Computed values

Q: What does DFT-PBE give for Sn4Fe6DyGe2 (space group P6/mmm)?
A: The cell parameter a is 5.295 Å and the unit-cell parameter c is 8.736 Å.